## SnGeSe2 in Cmc21, +2.4% biaxial strain in the (100) plane, other dimensions held
HSE06@PBE results
theoretical band gap E_g: 0.56 eV

## Sn2Nb in Fddd, -0.5% uniaxial strain along [010]
DFT-LDA results
theoretical band gap E_g: 0.00 eV
expt.: unstrained Sn2Nb (Fddd): band gap 0 eV (a metal, no gap)

## Nb2Ta2Si3Ge in Pm
PET-OMAD-S (machine-learned potential) results
atomic volume: 15.9 Å^3/atom

## VBiC2 in P63mc, +2.4% biaxial strain in the (0001) plane
PBE+D3(BJ) results
remark: without LO-TO splitting
highest phonon wavenumber at q = 0 (without LO–TO splitting): 705 cm-1

## Bi2YGd in R-3m
GGA-PBE results
calculated density: 8.547 g/cm³
average distance from each atom to its closest neighbor: 3.178 angstrom
lattice parameter a: 4.502 angstrom
cell length c: 22.05 angstrom
⟨d⟩ from the Bi site to its 6 NNs: 3.183 angstrom

## Ge3Si11 in Imm2, at 1.5 GPa
GGA-PBEsol results
atomic volume: 20.2 Å^3/atom

## Ba3P in P63/mcm, at 4 GPa
GGA-PBEsol results
lowest q = 0 optical phonon frequency ν_opt (minus sign if imaginary): -37.55 cm-1

## TlMn3O4 in Fm-3m
PBE+U results
formation enthalpy: -1.53 eV per atom

## AlAsO4 in I-4, +0.8% biaxial strain in the (001) plane
GGA-PBE results
average electron effective mass: 0.64 mₑ

## SnGe3Se2S2 in Pm, +3% biaxial strain in the (001) plane, other dimensions held
GLLB-SC results
theoretical band gap E_g: 1.89 eV

## AlCoAg in I4mm, +1.5% biaxial strain in the (001) plane
MACE-MPA-0 (machine-learned potential) results
lowest q = 0 optical phonon frequency ν_opt (minus sign if imaginary): 104.8 cm-1

## Pt3PdTe4 in Cm, -1% biaxial strain in the (010) plane
PBE+D3(BJ) results
longest Pd bond length in the first coordination shell: 2.709 angstrom
strain along the (010) plane normal: 0.944 %